Computed values

With r²SCAN, we obtain for Ni migration by the vacancy mechanism in TiSi2 [Fddd] (on Si's site, paired with a vacancy of Si, axes a < b < c) (remark: not checked against measurements) an E_b(solute–vacancy), with E_b > 0 for attraction of 0.46 eV. With RPBE ΔSCF on r2SCAN+rVV10 geometries, we obtain for a surface Mo atom (bonded to 2 O and 10 Mo, and to O of the adsorbate; 1.1 Å below the adsorbate-free surface's top heavy atom) beside reacted Si(OEt)4 (split into C6H15O3Si (on Mo and O) and C2H5O (on Mo)) on Mo(110), with half a layer of O in threefold hollows (2×1) (coverage 0.89 per nm²) (remark: its lab check passed, but had no case like this; other products may be lower) a BE(Mo 3d5/2) relative to the Fermi edge with single-line experimental calibration of 228.35 eV and a ΔBE(Mo 3d5/2) vs. the substrate peak of 0.46 eV. With r2SCAN+rVV10, we obtain for BMe3 adsorbed on bare Ge(100), with buckled dimers (p(2×2)) (coverage 0.78 per nm², intact) a shortest bond length between an B atom of the adsorbate and an Ge atom of the surface of 2.29 angstrom and a largest B-C bond length change upon adsorption of 0.046 angstrom. With transition-state theory on PBE0-D3(BJ), we obtain for the gas-phase reaction SiH3(NMe2) + HF → SiH2F(NMe2) + H2 (remark: not checked against measurements; the barrier from the reactants' complex may be much higher) a log10 k_eff (s⁻¹) per molecule at 100 Pa co-reactant pressure and 200 °C of -7.9, a log10 k_eff (s⁻¹) per molecule at 100 Pa co-reactant pressure and 300 °C of -6.1 and a log10 k_eff (s⁻¹) per molecule at 100 Pa co-reactant pressure and 400 °C of -4.8. Calculations on a Si dangling bond (backed by three Si, a model of the Pb1 centre) with added O near the interface of Si4O5N2 on Si(001) (1.1 Å into the Si from interface 2) with HSE06 (remark: one site in one model; one charge is only metastable; a lower structure may be missing; the passivant also bonds to other atoms; a nearby site is lower; a lower state of another sort isn't counted; includes a wider rearrangement of the stack; this method missed its lab check) yield a (0/-1) charge transition level above the Si VBM of -0.06 eV. Calculations on the gas-phase ion-pair formation e⁻ + Fe(CO)3(NCMe) → Fe(CO)3⁻ + MeCN⁺ + e⁻ (NCMe: acetonitrile) with ωB97M-V//ωB97X-D3(BJ) (remark: not checked against measurements; a ground state's spin is unsure) yield a thermochemical threshold at 0 K of 11.67 eV. Calculations on vacancy-mediated migration of nickel in Rh (rhodium) [Fm3̄m, no. 225] (substituting for Rh, as a complex with a vacant Rh site) with PBEsol on r2SCAN geometries (remark: not checked against measurements) yield a migration barrier in all three dimensions of 1.81 eV, an energy of the highest solute–vacancy exchange transition state above the lowest-energy solute–vacancy pair of 1.33 eV and an E_b(solute–vacancy), with E_b > 0 for attraction of 0.05 eV. Calculations on the gas-phase dissociative electron attachment e⁻ + SiMe2(vinyl) → SiMe(vinyl) + CH3⁻ with CCSD(T)//ωB97X-D3(BJ) (remark: not checked against measurements) yield a thermochemical threshold at 0 K of 2.53 eV. Calculations on the reaction [C6H15O3Si]* + Hf(NEtMe)4 → NEtMe* + [C6H15O3Si]Hf(NEtMe)3* (Hf(NEtMe)4 = tetrakis(ethylmethylamido)hafnium) at a full inhibitor layer of trimethoxy(propyl)silane (bound by Si(nPr)(OMe)3 → SiC6H15O3* + ½ H2; 1.9 per nm²) on bare Ru(0001) (1.57 nm² cell) with r2SCAN+rVV10 yield a Bader charge of the reacting Ru atom at the transition state of 0.14 e, a Bader charge of the reacting O atom at the transition state of -1.43 e, a Bader charge of the reacting Hf atom at the transition state of 2.42 e and a Bader charge of the reacting N atom at the transition state of -1.08 e. With ωB97M-V/C-PCM//B3LYP-D4 with no outer waters and a literature proton hydration energy, we obtain for the aqueous half-reaction [VOF3(H2O)2] + e⁻ ⇌ [VOF3(H2O)]⁻ + H2O (remark: the same calculation in ωB97M-V/SMD missed its lab check) a standard electrode potential relative to the standard hydrogen electrode (SHE) of 1.24 V. With ωB97M-V//ωB97X-D3(BJ), we obtain for gaseous O3 (name: ozone) (remark: spin-contaminated) an energy change of the anion on relaxation from the neutral geometry of -0.21 eV. Calculations on Ni on B's site in h-BN [P63/mmc] (in the growth that favours it most, with chemical potentials relative to the elements of 0 eV for Ni and -1.77 eV for B) with r2SCAN+rVV10 with HSE06 band edges (remark: not converged with the cell's size; not checked against measurements) yield a defect formation energy at the valence band maximum (q = +1) of 4.04 eV, a defect formation energy at the valence band maximum (q = 0) of 5.08 eV, a defect formation energy at the valence band maximum (q = -1) of 7.81 eV, a defect formation energy at the valence band maximum (q = -2) of 13.07 eV and a midgap formation energy of 5.06 eV. Calculations on trimethylgallium adsorbed on a full inhibitor layer of (dimethylamino)trimethylsilane (bound by SiMe3(NMe2) + H* → SiC3H9* + C2H7N; 2.7 per nm²) on OH-terminated amorphous Al₂O₃ (7.2 OH nm⁻²) (1.11 nm² periodic slab model) with optB88-vdW//r2SCAN+rVV10 (remark: not checked against measurements; one patch of a glass that a learned potential made; the slab has a lower form) yield an adsorption energy of the intact molecule, negative when bound of -0.76 eV. Calculations on solid Sr(C5Me5)2(C4H10O) (C4H10O has SMILES CCOCC) (molecular crystal, space group P212121, 4 formula units per primitive cell, an ordered model of a disordered crystal) with rev-vdW-DF2 (remark: this method missed its lab check on differences between like compounds; this functional's sublimation energies depend on the pseudopotentials) yield a vibrationless sublimation energy Δ_subE at 0 K of 147.9 kJ mol⁻¹, a subl. enthalpy (298 K, ΔE_static − 2RT approximation) of 143.0 kJ mol⁻¹, an E(unrelaxed isolated molecule) − E(crystal per molecule) of 156.5 kJ mol⁻¹ and an intramolecular energy change on going from the crystal conformation to the relaxed gas-phase conformation of -8.6 kJ mol⁻¹. With r2SCAN-D4//ωB97X-D3(BJ), we obtain for the gas-phase abstraction Ni(tmeda)Cl2 + OH → Ni(CH3N(CH3)CH2CHN(CH3)CH3)Cl2 + H2O (tmeda: tetramethylethylenediamine) (remark: the same calculation in ωB97M-V missed its lab check on activation energies; spin-contaminated) a doublet TS enthalpy relative to isolated reactants (T = 298 K) of -38.9 kJ mol⁻¹. With RPBE, we obtain for Al-for-Sc substitution at the CSL interface of Al₃Sc(111) and WC-type TaN(0001) (Ta-terminated) (one antisite in an interface area of 0.87 nm², surface-cell ratio 1:4, relative rotation 0°, mismatch accommodated in TaN (-1.6%, -1.6%)) (remark: not checked against measurements; an idealized interface, with no sites tried inside the TaN) a lowest segregation energy, referenced to a substitutional site in bulk Al₃Sc (negative values favour segregation) of -0.71 eV.